{"formula": "Cmcm SnSe(010) on I-42d CuAlTe2(001)", "xc": "r2SCAN+rVV10 with HSE06 band edges", "VBO (SnSe relative to CuAlTe2) [eV]": 1.15, "CBO (SnSe relative to CuAlTe2) [eV]": -0.47}
{"formula": "pyrochlore La2Zr2O7(110) on top of cubic SrTiO3(110)", "xc": "r2SCAN+rVV10 with HSE06 band edges", "VBO (La2Zr2O7 relative to SrTiO3) [eV]": -0.10, "CBO (La2Zr2O7 relative to SrTiO3) [eV]": 2.12}
{"formula": "cubic BeSe(110) on top of 6H SiC(10-10)", "xc": "r2SCAN+rVV10 with HSE06 band edges", "VBO (BeSe relative to SiC) [eV]": -0.32, "CBO (BeSe relative to SiC) [eV]": 0.10}
{"formula": "defect chalcopyrite ZnAl2Te4(100) on top of cubic InP(100)", "xc": "r2SCAN+rVV10 with HSE06 band edges", "VBO (ZnAl2Te4 relative to InP) [eV]": -0.24, "CBO (ZnAl2Te4 relative to InP) [eV]": 0.58}
{"formula": "rhombohedral Ba3W2O9(01-12) on top of orthorhombic Ta3N5(001)", "xc": "r2SCAN+rVV10 with HSE06 band edges", "VBO (Ba3W2O9 relative to Ta3N5) [eV]": -2.40, "CBO (Ba3W2O9 relative to Ta3N5) [eV]": 0.29}
{"formula": "cubic BP(110) on top of rhombohedral LaAlO3(10-14)", "xc": "r2SCAN+rVV10 with HSE06 band edges", "VBO (BP relative to LaAlO3) [eV]": 3.50, "CBO (BP relative to LaAlO3) [eV]": 0.20}
{"formula": "marcasite-type OsSb2(110) on top of tetragonal AlInP2(112) [zincblende (110)]", "xc": "r2SCAN+rVV10 with HSE06 band edges", "VBO (OsSb2 relative to AlInP2) [eV]": 0.22, "CBO (OsSb2 relative to AlInP2) [eV]": -1.09}
{"formula": "cubic GaP(110) on top of trigonal GeO2(10-10)", "xc": "r2SCAN+rVV10 with HSE06 band edges", "VBO (GaP relative to GeO2) [eV]": 2.82, "CBO (GaP relative to GeO2) [eV]": -0.40}
{"formula": "I-42d CuAlTe2(110) on P-4m2 InGaAs2(100) [zincblende (110)]", "xc": "r2SCAN+rVV10", "remark": "not checked against measurements", "VBO (CuAlTe2 relative to InGaAs2) [eV]": 0.21, "CBO (CuAlTe2 relative to InGaAs2) [eV]": 1.53}
{"formula": "monoclinic As2Se3(010) on top of hexagonal SrAs(10-10)", "xc": "r2SCAN+rVV10 with HSE06 band edges", "VBO (As2Se3 relative to SrAs) [eV]": -0.53, "CBO (As2Se3 relative to SrAs) [eV]": 0.86}
{"formula": "wurtzite-derived Zn2PN3(100) on top of cubic HfO2(110)", "xc": "r2SCAN+rVV10 with HSE06 band edges", "VBO (Zn2PN3 relative to HfO2) [eV]": 1.44, "CBO (Zn2PN3 relative to HfO2) [eV]": 0.22}
{"formula": "Fm-3m RbBr(100) on P21/c La2SiO5(10-1)", "xc": "r2SCAN+rVV10 with HSE06 band edges", "VBO (RbBr relative to La2SiO5) [eV]": -0.12, "CBO (RbBr relative to La2SiO5) [eV]": -1.00}
{"formula": "orthorhombic BaTiO3(100) on top of tetragonal Pb2ZrTiO6(110) [perovskite (100)]", "xc": "r2SCAN+rVV10 with HSE06 band edges", "VBO (BaTiO3 relative to Pb2ZrTiO6) [eV]": -0.69}
{"formula": "I-42d CuInS2(101) on Fm-3m BaO(100)", "xc": "r2SCAN+rVV10 with HSE06 band edges", "VBO (CuInS2 relative to BaO) [eV]": -0.24, "CBO (CuInS2 relative to BaO) [eV]": -2.28}
{"formula": "tetragonal AgInS2(110) on top of tetragonal CdSiAs2(110)", "xc": "r2SCAN+rVV10 with HSE06 band edges", "remark": "not checked against measurements", "VBO (AgInS2 relative to CdSiAs2) [eV]": -0.74, "CBO (AgInS2 relative to CdSiAs2) [eV]": -0.74}
{"formula": "cubic PbSe(111) on top of orthorhombic Ag5SbS4(010)", "xc": "r2SCAN+rVV10 with HSE06 band edges", "VBO (PbSe relative to Ag5SbS4) [eV]": 1.50}
{"formula": "Fm-3m Cs2PbCl6(110) on Fd-3m Lu2Sn2O7(110)", "xc": "r2SCAN+rVV10 with HSE06 band edges", "VBO (Cs2PbCl6 relative to Lu2Sn2O7) [eV]": -1.25, "CBO (Cs2PbCl6 relative to Lu2Sn2O7) [eV]": -3.27}
{"formula": "orthorhombic YAlO3(100) on top of cubic Li2Se(110)", "xc": "r2SCAN+rVV10 with HSE06 band edges", "VBO (YAlO3 relative to Li2Se) [eV]": -2.96, "CBO (YAlO3 relative to Li2Se) [eV]": 0.72}
{"formula": "P4/nmm BaHI(001) on I-42m Cu2HgGeS4(001)", "xc": "r2SCAN+rVV10 with HSE06 band edges", "VBO (BaHI relative to Cu2HgGeS4) [eV]": -0.97, "CBO (BaHI relative to Cu2HgGeS4) [eV]": 1.44}
{"formula": "cubic RbHgF3(110) on top of tetragonal MgF2(110)", "xc": "r2SCAN+rVV10 with HSE06 band edges", "VBO (RbHgF3 relative to MgF2) [eV]": 3.20, "CBO (RbHgF3 relative to MgF2) [eV]": -4.21}
{"formula": "cubic MgS(100) on top of rhombohedral KPrTe2(10-11)", "xc": "r2SCAN+rVV10 with HSE06 band edges", "remark": "4f levels left out", "VBO (MgS relative to KPrTe2) [eV]": -0.91, "CBO (MgS relative to KPrTe2) [eV]": 1.32}
{"formula": "monoclinic Al2O3(100) on top of tetragonal CdGeAs2(100)", "xc": "r2SCAN+rVV10 with HSE06 band edges", "VBO (Al2O3 relative to CdGeAs2) [eV]": -3.94, "CBO (Al2O3 relative to CdGeAs2) [eV]": 2.24}
{"formula": "tetragonal Cu2CdGeSe4(001) on top of tetragonal InPS4(100)", "xc": "r2SCAN+rVV10 with HSE06 band edges", "VBO (Cu2CdGeSe4 relative to InPS4) [eV]": 2.41, "CBO (Cu2CdGeSe4 relative to InPS4) [eV]": -0.22}
{"formula": "cubic CdS(111)A on top of tetragonal CdAs2(100)", "xc": "r2SCAN+rVV10 with HSE06 band edges", "VBO (CdS relative to CdAs2) [eV]": -1.26, "CBO (CdS relative to CdAs2) [eV]": -0.06}